First-principles data

We ran HSE06 on Pb4Sb2S5Te2 (R-3m) (-2.4% uniaxial strain parallel to [1-100]) and found that its calculated smallest direct gap is 0.634 eV.

We ran GFN1-xTB (tight binding) on TaW3Se8 (Pmm2) (+3% biaxial strain in the (010) plane, other dimensions held) and found that its density of states within about 0.4 eV of the Fermi level is 0.281 states/eV per atom, its energy relative to the unstrained cell is 19.82 meV/atom and its mean in-plane stress, positive in tension is 5.394 GPa.

When CuInO (C2/c) is calculated with r2SCAN, the shortest distance from O to its first shell of neighbours is 1.815 Å and the longest distance from O to its first shell of neighbours is 1.819 Å.

We ran PBEsol on B4P2AsSb (Pmm2) and found that its hole mass (harmonic mean over directions) is 0.264 m_e, its shear modulus (Hill average) is 126.2 GPa, its Young's modulus (Hill average) is 292.4 GPa, its Poisson's ratio (Hill average) is 0.158 and its Vickers hardness (empirical estimate) is 19.06 GPa.

We ran PBEsol on InScY2N4 (P2/m) (-1% isotropic strain within the (010) plane) (remark: doubtful) and found that its mean electronic relative permittivity is 10.30 and its long-wavelength refractive index (mean over directions) is 3.209.

When Cd4Se3Te (P3m1) (-3% uniaxial strain parallel to [0001]) is calculated with r2SCAN, the energy relative to the unstrained cell is 4.694 meV/atom and the uniaxial stress, positive in tension is -1.596 GPa.

When Sn2Si2CGe3 (Amm2) is calculated with PBE, the volume is 22.3 Å³/atom.

We ran PBEsol on RuAg2 (Fm-3m) and found that its largest spin moment on one atom is 1.622 μB.

We ran r2SCAN on SnSi3Ge4 (Cm) and found that its energy of formation is 0.08 eV/atom.

We ran PBE on SnC (I-4m2) (remark: doubtful: it includes the strain energy of another functional's geometry) and found that its energy of formation is 1.37 eV/atom.

We ran PBEsol on ZnCdSe2 (R3m) (+1% isotropic strain within the (0001) plane) and found that its energy relative to the unstrained cell is 1.342 meV/atom and its mean in-plane stress, positive in tension is 1.013 GPa.

When Mg5Se4Te (I-4m2) is calculated with PBEsol, the hole mass (harmonic mean over directions) is 0.709 m_e.

We ran r2SCAN on an atomically thin sheet of Al2BN3 (strained +2% along both in-plane axes) and found that its lowest optical phonon at the zone centre (negative if imaginary) is 224.9 cm⁻¹.

We ran r2SCAN on an atomically thin sheet of Sb2Se2Te and found that its calculated band gap is 0.90 eV.

When Ga2InYN4 (Pmmm) (at p = 10 GPa) is calculated with PW91 (remark: doubtful), the density of states within about 0.2 eV of the Fermi level is 0.104 states/eV per atom.

We ran optB88-vdW on B2 AlRu (Pm-3m) (remark: without LO-TO splitting) and found that its top optical phonon is 301 cm-1.

When SrMgO4 (I422) is calculated with PBEsol, the mean electron mass is 0.87 m_e.

We ran PBE on tetragonal InTe (I4/mcm) (+1.5% shear strain between [100] and [001]) and found that its mean distance to the nearest neighbour is 3.048 Å, its shortest distance from In to its first shell of neighbours is 2.859 Å and its longest distance from In to its first shell of neighbours is 3.672 Å.

When an atomically thin sheet of TiZrS2Se2 is calculated with PBEsol, the work function is 5.45 eV.

We ran PBE+U on ZnPbS2 (P3m1) (cell parameters taken from PbCdS2) and found that its calculated smallest direct gap is 1.838 eV.

We ran PBE on CrMo7N8 (P3m1) and found that its density of states within about 0.4 eV of the Fermi level is 0.438 states/eV per atom.

When Bi4AsO4Br (C2/m) (-3% equibiaxial strain in (001), other strain components zero) is calculated with PBE, the calculated band gap is 0.00 eV.

When GeSi4 (R-3m) (-1.5% uniaxial strain parallel to [1-100]) is calculated with PBE, the lattice constant c is 47.87 Å, the density is 2.950 g/cm³, the mean distance to the nearest neighbour is 2.368 Å, the shortest distance from Ge to its first shell of neighbours is 2.384 Å, the longest distance from Ge to its first shell of neighbours is 2.482 Å and the mean transverse strain is 0.302 %.

When TiZr2HfSe8 (P-42m) is calculated with r2SCAN (remark: doubtful: it includes the strain energy of another functional's geometry), the energy of formation is -1.19 eV/atom.

We ran PBEsol on Sn2SeTe (Cm) (+0.75% uniaxial strain parallel to [001]) and found that its energy relative to the unstrained cell is 0.249 meV/atom and its uniaxial stress, positive in tension is 0.423 GPa.

When NaFeAs (P4/nmm) is calculated with PW91, the net moment is 0.00 μB/atom.

When GaS (P63/mmc) (initial structure: NiAs type) is calculated with PBEsol+D3, the density of states within about 0.2 eV of the Fermi level is 0.288 states/eV per atom, the mean Fermi velocity is 7.720 10⁵ m/s and the energy relative to the P63/mmc structure is 190.9 meV/atom.

When ZnMg5O6 (Cmmm) is calculated with PBEsol (remark: without LO-TO splitting), the top optical phonon is 562 cm-1.

We ran PBEsol on Cu3Te2Se (P-6m2) and found that its density of states within about 0.4 eV of the Fermi level is 0.353 states/eV per atom.

When TiSi2O6 (C222) (at p = 3 GPa) is calculated with PBEsol (remark: doubtful), the mean electron mass is 2.72 m_e.

When hexagonal close-packed Al is calculated with PBE (remark: without LO-TO splitting), the top optical phonon is 295 cm-1.

We ran HSE06@PBE on Zn4Mg2SSe5 (P3m1) (+1.6% isotropic strain within the (0001) plane) and found that its calculated smallest direct gap is 2.426 eV.